Computed values

reaction Ru(Me-amd)2(CO)2* → Ru(Me-amd)(CO)2* + Me-amd* on Al-terminated RuAl(100) precovered with 1.9 Me-amd per nm², 1.61 nm² cell, Me-amd: N,N'-dimethylacetamidinate
functional: harmonic transition-state theory on r²SCAN+rVV10//rev-vdW-DF2
remark: the same calculation in rev-vdW-DF2 missed its lab check on clean surfaces' barriers; DFT didn't follow the whole path; may be too fast, as any rise to the separated fragments isn't counted
decadic logarithm of the forward rate coefficient in s⁻¹ at 200 °C: 5.4
decadic logarithm of the forward rate coefficient in s⁻¹ at 300 °C: 6.7
decadic logarithm of the forward rate coefficient in s⁻¹ at 400 °C: 7.6

the reaction Al(CH3)3* → Al(CH3)2* + CH3* on Al-terminated Al3Ti(110) precovered with 17.9 Ti per nm², 1.4 nm² cell
functional: harmonic transition-state theory on RPBE//rev-vdW-DF2
remark: the surface itself rearranges; the program warned about an electronic state; an adsorbed state may be short-lived; it may split as it lands; no saddle was found on the path
decadic logarithm of the forward rate coefficient in s⁻¹ at 200 °C: 11.5
decadic logarithm of the forward rate coefficient in s⁻¹ at 300 °C: 11.8
decadic logarithm of the forward rate coefficient in s⁻¹ at 400 °C: 12.0